Computed values

Calculations on K3NaIr8Zn4Ge8 (space group P4mm) with r2SCAN+rVV10 yield a mass density of 9.09 g cm⁻³, an energy above the convex hull of competing phases of 31 meV atom⁻¹, an atomization energy per atom of 4.63 eV per atom and a DOS at E_F of 0.31 per eV per atom. Calculations on orthorhombic Ba2SiO4 with r²SCAN yield a formation energy of -3.27 eV per atom. In experiments on Ba2SiO4 (Pnma), the formation enthalpy is -3.3874 eV/atom (298 K). With r²SCAN, we obtain for the (0001) surface of ScTi2Mo2Ru2 (space group R-3m) a γ_surf of 2.43 J/m^2. With r2SCAN+rVV10, we obtain for the B2S3(100) surface (space group Cm) a γ_surf of 0.79 J/m^2. With HSE, we obtain for Ba2BiI (space group R-3m) a formation energy of -1.53 eV per atom. With HSE, we obtain for K2TeSe2 (space group Cmc2_1) a computed electronic band gap of 1.27 eV. Calculations on MnCu3Sb2 (space group P4mm) with r²SCAN (remark: the magnetic order is undecided) yield a magnetic moment per atom of 0.70 μ_B/atom. With r2SCAN+rVV10, we obtain for PbBi3Te6 (space group R-3m) a magnetic moment per atom of 0.00 μ_B/atom. Calculations on the ScNiAl2(041) surface (space group Cmcm) (non-spin-polarized) with r²SCAN yield a γ_surf of 1.75 J/m^2. Calculations on the NaCl-type ScO(100) surface with r²SCAN yield a vacuum work function of 2.16 eV. Calculations on Ba6Hf4O13 (space group P4/mmm) with r²SCAN yield a mass density of 7.64 g cm⁻³, an energy above the convex hull of competing phases of 55 meV atom⁻¹, an atomization energy per atom of 6.61 eV per atom and a DOS at E_F of 0.04 per eV per atom. With r²SCAN, we obtain for chalcopyrite CdSiAs2 a mass density of 5.04 g cm⁻³, an energy above the convex hull of competing phases of -48 meV atom⁻¹ and an atomization energy per atom of 3.07 eV per atom. Measurements on it find a density of 5.12 g/cm³ (chalcopyrite, from lattice constants).